Computed values

Formula	Symmetry	Functional	Mean electron mass [electron masses]	expt.
α-tin monosulfide	-	r²SCAN	0.30	electron mass 0.45 m_e (density-of-states, approximate)
In2TeSe2	Cm, no. 8	r²SCAN+rVV10	0.13	-
ZnGeTeO6	P312	r²SCAN	0.29	-
SrCdSn2O6	C2/m	r²SCAN	0.37	-
Ga3ScO6	R3, no. 146	r²SCAN	0.35	-
FeRbSe2	C2/c, no. 15	r²SCAN+rVV10	4.56	-
HfZrN2I2	Pmm2	r²SCAN+D4	0.47	-
alpha-manganese sulfide	-	r²SCAN	1.53	-
Cd2LaSbO6	R-3, no. 148	r²SCAN	0.38	-
Ga2GeSiS2	P2_1/m, no. 11	r²SCAN	0.25	-
ZnYNaSe3	R3m, no. 160	r²SCAN+rVV10	0.59	-
VCuK2Se4	Fddd, no. 70	r²SCAN	2.36	-
Mn2ThSr2As4	R-3m, no. 166	r²SCAN	0.64	-
Th2N2S	P-3m1	r²SCAN	0.73	-
Mn3GeSeS3	R3m, no. 160	r²SCAN+rVV10	0.44	-
NaMnBi	P4/nmm	r²SCAN+rVV10	1.09	-